Calculated properties

* α-cristobalite SiO2 (101) with silanol number α_OH = 4.9 nm⁻² (single silanols), C atom (in C6H17N3Zr; bonded to 2 H and N) of the adsorbed product of the step O-Zr(NMe2)3* + H → O-Zr(NMe2)2(NMeCH2)* + H2 (earlier: Zr(NMe2)4 binds at O-H and loses NMe2 as HNMe2), coverage 0.61 per nm²: r2SCAN ΔSCF on r2SCAN+rVV10 geometries (remark: its lab check passed, but had no case like this; the product may have lower forms; about the mean of a spin-split line) C 1s BE (vs. E_vac of the adsorbate-free surface, one-point calibration to experiment) 289.58 eV
* fluorinated monoclinic HfO2(-111), with 18.3 F per nm², C atom (bonded to 3 H and N; C-N 1.49 Å) of intact adsorbed Ta(NMe2)5, coverage 0.76 per nm²: PBEsol ΔSCF on r2SCAN+rVV10 geometries (remark: its lab check passed, but had no case like this; the surface is metastable, as it has a lower form; a bond of the surface opens) C 1s BE (vs. E_vac of the adsorbate-free surface, one-point calibration to experiment) 291.99 eV